zinc-blende Si0.5Ge0.5 [F-43m], Mn_i, an ordered alloy, charge +1, spin 2, about C3v symmetry, nucleus: Ge with 4 Si at 2.40 Å, 4.8 Å from the atom with the most spin | PBEsol on HSE06 geometries (remark: the isotropic part lacks core polarization) | isotropic ⁷³Ge hyperfine constant 2.11 MHz | anisotropic ⁷³Ge hyperfine coupling constant b (A∥ = a + 2b) -0.06 MHz
diamond-cubic Ge [Fd-3m], Sb on Ge's site next to a vacancy of Ge, at the measured lattice, charge -1, spin 1, about C3v symmetry, nucleus: Ge with 4 Ge at 2.45 to 2.50 Å, 2.5 Å from the atom with the most spin, mean of 6 alike | HSE06 (remark: the ground state is unsure; probably depends on the cell's size; the isotropic part lacks core polarization) | isotropic ⁷³Ge hyperfine constant -6.37 MHz | anisotropic ⁷³Ge hyperfine coupling constant b (A∥ = a + 2b) -1.51 MHz
rutile GeO2 [P42/mnm], N on O's site next to N on O's site, charge +1, spin 1/2, about C1 symmetry, nucleus: Ge with 5 O at 1.84 to 1.93 Å and 1 N at 1.93 Å, 1.93 Å from the atom with the most spin | r2SCAN on HSE06 geometries (remark: this charge is never the stable one; the isotropic part lacks core polarization) | isotropic ⁷³Ge hyperfine constant 15.5 MHz | anisotropic ⁷³Ge hyperfine coupling constant b (A∥ = a + 2b) 0.45 MHz